{"compound": "hydroxylated α-Al2O3(0001), with 15.3 bridging OH per nm²", "system": "band of the antisymmetric Mo-F stretch of F bonded to Mo (3 modes per cell) at the reacting site before the step O-MoF5* + H2O → O-MoF4(OH)* + HF (earlier: MoF6 binds at O-H and loses F as HF), 1.4 nm² cell", "method": "GGA-PBEsol", "mean length of the bonds involved in the stretch [Å]": 1.886}